DFT results

| compound | case | method | remark | result |
|---|---|---|---|---|
| bare Si(111)-2×2 with adatoms | band of the Si-H stretch of SiH bonded to three Si (mixed with the antisymmetric Ge-H stretch of GeH3 bonded to Si; one mode per cell) at the reacting site after the step GeH4(g) → GeH3* + H* (at an adatom and the nearest rest atom (bare Si and bare Si)), lateral cell size 1.5 nm² | rev-vdW-DF2 | the product may have lower forms | d_avg of the bonds involved in the stretching mode 1.508 Å |
| amorphous InGaZnO4 with 6.9 OH/nm² | band of the O-H stretch of OH bonded to Al (one mode per cell) at the reacting site after the step O-AlMe(OiPr)* + H2O → O-Al(OH)(OiPr)* + CH4 (earlier: AlMe2(OiPr) monomer binds at O-H and loses Me as CH4), lateral cell size 1.2 nm² | rev-vdW-DF2 | one small patch, and a learned potential made the glass; the product may have lower forms | d_avg of the bonds involved in the stretching mode 0.965 Å |
| hydroxylated m-ZrO2(001) with 7.5 bridging OH/nm² | band of the O-H stretch of hydrogen-bonded OH bonded to two Zr (the lower in wavenumber of 2 such; one mode per cell) at the reacting site after the step O-H* + SiMe3(NMe2) → O-SiMe3* + HNMe2, lateral cell size 1.1 nm² | PBEsol | the product may have lower forms | d_avg of the bonds involved in the stretching mode 1.007 Å |
| alpha-cristobalite SiO2 (101) surface carrying 4.9 × 10¹⁴ single silanols/cm² | band of the symmetric Hf-O stretch of O bonded to C and Hf (mixed with the O-C stretch of CH3 bonded to O; one mode per cell) at the reacting site before the step O-Hf(OMe)3* + H2O → O-Hf(OH)(OMe)2* + MeOH (earlier: Hf(OMe)4 monomer binds at O-H and loses OMe as MeOH), lateral cell size 1.6 nm² | PBEsol | - | d_avg of the bonds involved in the stretching mode 1.928 Å |
| dimerized Ge(100)-(2×1) slab with one Ge–SH and one Ge–H bond per dimer (all Ge–SH on the same side of the row) | band of the Ge-S stretch of S bonded to Ge and Mo (one mode per cell) at the reacting site after the step S-H* + MoO2Cl2 → S-MoO2Cl* + HCl, lateral cell size 1.3 nm² | PBEsol | the product may have lower forms | d_avg of the bonds involved in the stretching mode 2.302 Å |
| clean Ir(111) | band of the symmetric C-H stretch of CH2 bonded to C and Zn (one mode per cell) at the reacting site before the step ZnEt* → Zn* + Et* (earlier: ZnEt2 dissociates at its bond to Et), lateral cell size 1.0 nm² | PBEsol | - | d_avg of the bonds involved in the stretching mode 1.105 Å |
| β-Si3N4(0001) with 6.0 NH2 and 6.0 NH per nm² | band of the symmetric C-H stretch of CH3 bonded to C (2 modes per cell) at the reacting site before the step N-Hf(NH2)(NEtMe)2* + NH3 → N-Hf(NH2)2(NEtMe)* + HNEtMe (earlier: Hf(NEtMe)4 binds at N-H and loses NEtMe as HNEtMe, then NH3 replaces the grafted group's NEtMe with NH2, releasing HNEtMe), 1.5 nm² cell | rev-vdW-DF2 | - | d_avg of the bonds involved in the stretching mode 1.103 Å |
| Ru(0001) with a (2×2) O adlayer at quarter-monolayer coverage in hcp hollows | band of the Mo-O stretch of O bonded to Mo and two Ru (one mode per cell) at the reacting site after the step MoO2Cl2 → MoO2Cl* + Cl*, lateral cell size 1.0 nm² | r²SCAN+rVV10 | the product may have lower forms | d_avg of the bonds involved in the stretching mode 1.913 Å; Cartesian IFC between the bonded atoms in the bond direction 13.0 eV/Å² |
| hydroxylated α-Al2O3(0001) (15.3 bridging OH/nm²) | band of the O-H stretch of OH bonded to two Al (one mode per cell) at the reacting site before the step O-SiMe3* + Al2Me6 → O-Al2Me5* + SiMe4 (earlier: SiMe3(NMe2) binds at O-H and loses NMe2 as HNMe2), lateral cell size 1.4 nm² | r²SCAN+rVV10 | - | d_avg of the bonds involved in the stretching mode 0.957 Å; Cartesian IFC between the bonded atoms in the bond direction 51.0 eV/Å² |
| clean Mo(110) | band of the Ti-Cl stretch of Cl bonded to Mo and Ti (one mode per cell) at the reacting site after the step TiCl3* → TiCl2* + Cl* (earlier: TiCl4 dissociates at its bond to Cl), lateral cell size 1.1 nm² | r²SCAN+rVV10 | the product may have lower forms | d_avg of the bonds involved in the stretching mode 2.318 Å; Cartesian IFC between the bonded atoms in the bond direction 7.8 eV/Å²; contribution of the assigned motion to the band 67 % |
| (110) surface of GaAs with one OH group bonded to each outermost gallium and one hydrogen atom to each outermost arsenic | band of the Ga-O stretch of OH bonded to Ga (5 modes per cell) at the reacting site before the step O-H* + MoO2Cl2 → O-MoO2Cl* + HCl, lateral cell size 1.4 nm² | r²SCAN+rVV10 | - | d_avg of the bonds involved in the stretching mode 1.823 Å; Cartesian IFC between the bonded atoms in the bond direction 17.1 eV/Å² |
| OH-covered monoclinic HfO2(-111) (2.3 terminal OH nm⁻², 2.3 bridging OH nm⁻²) | band of the antisymmetric Mo-O stretch of O bonded to Hf and Mo (mixed with the bend of OH bonded to two Hf; the lower in wavenumber of 2 such; one mode per cell) at the reacting site after the step O-H* + O-MoO2Cl* → (O)2MoO2* + HCl (earlier: MoO2Cl2 binds at O-H and loses Cl as HCl), lateral cell size 1.3 nm² | rev-vdW-DF2 | other bonds also changed, which the equation doesn't show; the product may have lower forms | d_avg of the bonds involved in the stretching mode 1.830 Å |
| clean Al(111) | band of the antisymmetric N-C stretch of CH3 bonded to N (mixed with the rock of CH3 bonded to N; the higher in wavenumber of 2 such; one mode per cell) at the reacting site before the step SiMe3* → SiMe2* + Me* (earlier: SiMe3(NMe2) dissociates at its bond to NMe2), lateral cell size 1.1 nm² | PBEsol | - | d_avg of the bonds involved in the stretching mode 1.467 Å |